{"formula": "Pb2Zn2SeTe3", "sg": "No. 115", "case": "at 3 GPa", "xc": "EV93", "remark": "doubtful: so small a gap may close between the k-points", "strong-absorption onset (α = 10 μm⁻¹) [eV]": 1.875, "spectral reflectance at 589 nm [%]": 38.30, "optical constant n at 589 nm": 3.969, "k (589 nm)": 1.020, "optical constant n at 193 nm": 1.465, "k (193 nm)": 1.811}